First-principles data

r2SCANh gives Magnéli phase V$_5$O$_9$ a magnetic moment of 0.5 μB per atom. r2SCAN+rVV10 gives the (001) face of GaPSe$_4$ [P$\bar{4}$2c] a surface energy of 0.2 J/m². GGA-PBEsol predicts that the (210) face of ZnCo$_2$Si [Fm$\bar{3}$m] (without spin polarization) has a surface energy of 2.3 J/m². r2SCAN+rVV10 predicts that the (100) surface of Ag2GeTeS2 [Imm2] has a surface energy of 0.4 J/m². HSE gives La$_{36}$W$_5$O$_{72}$S [P$\bar{1}$] a calculated band gap of 4.2 eV. HSE gives ZrLi$_2$Cs$_2$S$_4$ [C222] a calculated least direct gap of 4.10 eV. r2SCAN+rVV10 gives Cd32Be7AuTe40 [I-4] a volume of 32 Å³ per atom. band alignment (HSE06, as a correction to r2SCAN+rVV10) gives the (0001) face of InS [P6$_3$/mmc] a margin for making hydrogen at pH 7 by HSE06 of -0.44 eV, a margin for making oxygen at pH 7 by HSE06 of 0.91 eV and a limiting margin for splitting neutral water by HSE06 at the most stable face of -0.44 eV.